Simulation summary

r2SCAN+rVV10 run on amorphous ZnSnO3, reaction Zn-O + H2 → Zn-H + H-O of one molecule with one Zn-O bond, at one 1.88 Å bond picked for a low product, with the attacked Zn bonded to 4 O, and the leaving O to 3 Zn at angles of 97° and 101° to the bond, before the molecule comes (remark: a learned potential made the glass) finished: Bader charge of the attacked Zn = 1.27 e, Bader charge of the leaving O = -1.24 e